| Compound | System | Method | Remark | ΔBE(Ti 2p3/2) vs. the substrate peak [eV] |
|---|---|---|---|---|
| bare TiN(100) | surface Ti atom (bonded to 5 N, and to Br of the adsorbate; level with the adsorbate-free surface's top heavy atom) beside adsorbed atomic Br, coverage 0.86 per nm² | PBEsol ΔSCF on r²SCAN+rVV10 geometries | its lab check passed, but had no case like this | 0.35 |
| bare TiO<sub>2</sub> rutile (110) surface | surface Ti atom (bonded to 5 O, and to Cl of the adsorbate; 1.3 Å below the adsorbate-free surface's top heavy atom; one of 3 alike) beside the adsorbed product of the step TiCl4 → TiCl3* + Cl*, surface concentration Γ = 0.87 nm⁻² | PBEsol ΔSCF on r²SCAN+rVV10 geometries | its lab check passed, but had no case like this; the product may have lower forms; less sure, as electrons probably drifted into a level that the hole pulls down; less sure for a transition metal in a compound | 0.10 |